First-principles data

A Zn atom (bonded to 4 O; 2.98 Å from the defect) at interstitial H (charge +1; as a hydroxyl; nearest metals Zn at 2.3 Å, Zn at 2.4 Å, Zn at 2.6 Å, Zn at 2.7 Å and Zn at 2.8 Å) in amorphous In-Zn mixed oxide with a molar In-to-Zn ratio of 1:5 was studied in HSE06 on r2SCAN geometries (remark: such values missed their lab check; a learned potential made the glass; includes a lasting rearrangement of the glass; the sign means little, as η is near 1), where its ⁶⁷Zn quadrupole coupling constant (C_Q) equals -15.8 MHz.

A Zn atom (bonded to 5 O; 2.56 Å from the defect) at an O vacancy with one H 2.1 Å away (charge -1; as H on metal; the missing O was bonded to 1 Ga and 2 Zn; the metals nearest to the vacant site are Ga at 1.5 Å, Zn at 1.6 Å, Zn at 1.9 Å, Ga at 3.3 Å and Zn at 3.4 Å) in amorphous In-Ga-Zn oxide (In:Ga:Zn = 1:1:4) was studied in LAK on r2SCAN geometries (remark: such values missed their lab check; a learned potential made the glass; it may ionize in a larger cell; metals trap two of the electrons, and in HSE06 such forms are almost never as stable as charge +1), where its ⁶⁷Zn quadrupole coupling constant (C_Q) equals 20.0 MHz.

A Zn atom (bonded to 4 O; 3.09 Å from the defect) at an O vacancy with one H 4.1 Å away (charge -1; as H on metal; the missing O was bonded to 1 In and 3 Zn; the metals nearest to the vacant site are In at 1.4 Å, Zn at 1.8 Å, Zn at 2.1 Å, Zn at 2.7 Å and Zn at 3.3 Å) in amorphous In-Zn mixed oxide with a molar In-to-Zn ratio of 1:3 was studied in DFT (r2SCAN) (remark: such values missed their lab check; a learned potential made the glass; it may ionize in a larger cell; metals trap two of the electrons, and in HSE06 such forms are almost never as stable as charge +1), where its ⁶⁷Zn quadrupole coupling constant (C_Q) equals -25.6 MHz and its quadrupole asymmetry parameter η equals 0.68.

Within DFT (r2SCAN), a Zn atom (with a share of the trapped electrons; neighbours O at 1.94, 1.96 and 2.25 Å; nearest metal Zn at 2.42 Å; 1.64 Å from the defect) at an O vacancy (charge 0; the missing O was bonded to 2 Ga and 2 Zn; nearest metals Zn at 1.6 Å, Zn at 1.6 Å, Ga at 1.9 Å, Ga at 2.5 Å and Ga at 3.5 Å) in amorphous Ga-Zn mixed oxide with a molar Ga-to-Zn ratio of 2:1 (remark: such values missed their lab check; a learned potential made the glass) is found to have a ⁶⁷Zn quadrupole coupling constant (C_Q) of 25.7 MHz and a quadrupole asymmetry parameter η of 0.26.